First-principles data

| crystal | space group | method | calculated band gap [eV] |
|---|---|---|---|
| bismuth titanium niobium oxide BiTiNbO<sub>6</sub> | #33 | hybrid DFT (HSE06) | 3.70 |
| KSi<sub>2</sub>N<sub>3</sub> | #36 | hybrid DFT (HSE06) | 5.06 |
| gallium aluminum nitride Ga<sub>7</sub>AlN<sub>8</sub> | #156 | hybrid DFT (HSE06) | 3.49 |
| monocalcium aluminate | #227 | hybrid DFT (HSE06) | 5.97 |
| Au<sub>2</sub>AlBS<sub>4</sub> | #82 | hybrid DFT (HSE06) | 2.07 |
| MgSbF5 | C2/c | an optimally tuned hybrid with spin-orbit coupling | 8.21 |
| cesium thallium manganese chloride CsTlMnCl<sub>4</sub> | #129 | r²SCAN+U | 4.31 |
| zirconium nitride fluoride | #14 | DD-r²SCANH with spin-orbit coupling | 3.81 |